Simulation summary

r2SCAN+rVV10 predicts that AgCuIn₂Te₄ (I4̄2m, #121) has an rms displacement of Ag along c at 298 K of 0.187 Å, a u_rms of Ag perpendicular to c at 298 K of 0.160 Å, an rms displacement of Cu along c at 298 K of 0.147 Å, a u_rms of Cu perpendicular to c at 298 K of 0.145 Å, an rms displacement of In along c at 298 K of 0.129 Å and a u_rms of In perpendicular to c at 298 K of 0.125 Å.
r2SCAN + spin-orbit coupling gives holes in Ag2HgGeS4 (Pc) (remark: The undoped crystal's own electrons and holes change the coefficient by 10 μV/K or more up to 10¹⁹ per cm³ at 900 K, and the second set's often at heavier doping and lower temperature too. Those values hang on the gap, and on giving electrons and holes the same relaxation time. r2SCAN usually makes a gap too narrow. HSE06 gives these bands a gap of 1.54 eV) a thermopower S with 1e+18 carriers/cm³ at 900 K of 198 μV K⁻¹, a thermopower S with 1e+19 carriers/cm³ at 900 K of 538 μV K⁻¹, a thermopower S with 1e+20 carriers/cm³ at 900 K of 352 μV K⁻¹ and a thermopower S with 1e+21 carriers/cm³ at 900 K of 172 μV K⁻¹.
r2SCAN + spin-orbit coupling gives AgAlTeS (I2₁2₁2₁, #24) an undoped electrical conductivity over relaxation time at 900 K of 0.00064 ×10¹⁸ per Ω m s.
r2SCAN+rVV10 gives InSeS (P2₁/c, #14) (evaluated at temperature T = 300 K) a phonon frequency below which 50% of the heat is carried of 32 cm-1 and a phonon frequency below which 90% of the heat is carried of 83 cm-1.
r2SCAN predicts that Ba₅Ho₈Zn₄O₂₁ (I4/m, #87) has a mean vibrational wavenumber of the Ba sublattice of 105 cm-1, a mean vibrational wavenumber of the Ho sublattice of 146 cm-1, a mean vibrational wavenumber of the Zn sublattice of 196 cm-1 and a mean vibrational wavenumber of the O sublattice of 375 cm-1.
r2SCAN+rVV10 predicts that BaAu₂GeSe₃S (P1, #1) (evaluated at temperature T = 300 K) has a median heat-carrier MFP of 10 nm, a median speed of heat-carrying phonons of 1.2 km s⁻¹ and a median lifetime of heat-carrying phonons of 8.7 ps.
r2SCAN+U gives La4Co3MnO12 (P-1) an rms vibrational amplitude of lanthanum along a single axis at T = 0 K of 0.034 Å, an rms vibrational amplitude of cobalt along a single axis at T = 0 K of 0.036 Å, an rms vibrational amplitude of manganese along a single axis at T = 0 K of 0.034 Å and an rms vibrational amplitude of oxygen along a single axis at T = 0 K of 0.058 Å.
r2SCAN+U predicts that ZrVO₄ (P2/c, #13) (remark: without LO-TO splitting) has an ω_max(Γ) of 780 cm-1.
r2SCAN predicts that Y6NiSi2S14 (P3) (at 600 K) has a size of cubic forces relative to harmonic forces in per cent for classical thermal motion of 23, a four-phonon percentage of the total scattering rate of heat-carrying phonons of 10 and a coherence contribution to lattice thermal conductivity in percent of 32.
HSE06 + spin-orbit coupling predicts that negative charge carriers (e⁻) in BaIn (Cmcm, #63) has a thermopower S with 1e+18 carriers/cm³ at 300 K of 3 μV K⁻¹, a thermopower S with 1e+19 carriers/cm³ at 300 K of 3 μV K⁻¹, a thermopower S with 1e+20 carriers/cm³ at 300 K of 2 μV K⁻¹ and a thermopower S with 1e+21 carriers/cm³ at 300 K of -15 μV K⁻¹.
r2SCAN and r2SCAN+rVV10 gives Ca₂Ga₂Se₂S₃ (P3̄m1, #164) an ε∞ of 5.47, a lattice contribution to the static dielectric constant of 4.29, an optical index n of 2.34, an optical birefringence of 0.133, a reflectance in the transparent region below the gap of 0.161 and an αel of 30.9 Å³ per formula unit.
r2SCAN gives MgRh₆P₄ (P6̄m2, #187) a phonon energy at which the cumulative resistivity at 77 K reaches 50% of its total of 12 meV.